Calculated properties

Compound	Case	Functional	Remark	Result
thermal Ni ALD on Ni(111) (Ni(acac)2 + H2)	doses: 10 Pa for 2 s then 100 Pa for 10 s, with 5 s purges, acac: acetylacetonate	a mean-field microkinetic model on optB88-vdW//rev-vdW-DF2 (worse than guessing on published processes)	this model missed its lab check; the model has no sink for the precursor's carbon, so any that stays limits growth; self-limited growth	net Ni growth per cycle (200 °C) 0.38 atoms/nm²; net Ni growth per cycle (300 °C) 1.7 atoms/nm²; net Ni growth per cycle (400 °C) 1.7 atoms/nm²
thermal ALD of NiSi on Ni/Si-terminated NiSi(111) from Ni(dmap)2, then Si2Cl6, then H2	doses: 10 Pa for 2 s then 100 Pa for 10 s then 100 Pa for 10 s, with 5 s purges, dmap: 1-dimethylamino-2-propoxide	a mean-field microkinetic model on optB88-vdW//rev-vdW-DF2 (worse than guessing on published processes)	this model missed its lab check; the precursor already loosens a ligand as it lands; the model has no sink for the precursor's carbon, so any that stays limits growth; saturation is unsure, as dense layers rebuild the surface; no growth of NiSi, with solid SiO2 favoured; that may be false, as this functional puts deposition too far uphill; not yet steady	net Ni growth per cycle (300 °C) 0.052 atoms/nm²